- hexagonal RuTc [P-6m2, No. 187]: r2SCAN colour CIELAB (L*) 85, colour CIELAB (a*) 0.00, colour CIELAB (b*) -2, colour CIELAB (C*) 2
- In(IO3)3 [R-3]: r2SCAN+rVV10 shifted to the HSE06 gap onset of direct absorption at 1 per μm 4.55 eV, calculated onset above band gap 0.07 eV, onset of direct absorption at 10 per μm 5.05 eV, direct absorption at 589 nm 0.00 per μm, efficiency of an ideal solar cell 0.5 μm thick by direct absorption 0.0 %
- monoclinic thionyl chloride [P21/c, No. 14]: r2SCAN+rVV10 electron density of states mass 9.7 m_e, effective density of conduction states at 300 K 7.6e+20 per cm³, distance to the next conduction band 0.00 eV, hole mass 11 m_e, hole density of states mass 21 m_e, effective density of valence states at 300 K 2.4e+21 per cm³
- rhombohedral Ir3Zr2Sc2 [R-3m, No. 166]: r2SCAN absorption of a small sphere in water (400 to 700 nm) 13 μm²/μm³, absorption of a small sphere in water (700 to 1350 nm) 4.2 μm²/μm³
- monoclinic MgCo3P4O14 [P21/c, No. 14]: r2SCAN+U shifted to the HSE06 gap onset of direct absorption at 1 per μm 4.91 eV, calculated onset above band gap 0.55 eV, onset of direct absorption at 10 per μm 7.03 eV, direct absorption at 589 nm 0.00 per μm, efficiency of an ideal solar cell 0.5 μm thick by direct absorption 0.0 %
- Sr2AgAu4Sb3 [P-4m2]: r2SCAN+rVV10 plasma frequency 3.70 eV, rms Fermi velocity 6.29 ×10⁵ m/s, resistivity times mean free path 26.3 ×10⁻¹⁶ Ω m², lowest plasma frequency 3.10 eV, highest plasma frequency 3.97 eV, resistivity times mean free path along best axis 23.0 ×10⁻¹⁶ Ω m²
- monoclinic CeCsS2F [P21/m, No. 11]: HSE06 calculated band gap 2.41 eV
- hexagonal ZnAuCu4 [P6/mmm, No. 191]: r2SCAN plasma frequency 8.04 eV, rms Fermi velocity 10.7 ×10⁵ m/s, resistivity times mean free path 8.22 ×10⁻¹⁶ Ω m², lowest plasma frequency 8.01 eV, highest plasma frequency 8.11 eV, resistivity times mean free path along best axis 7.73 ×10⁻¹⁶ Ω m²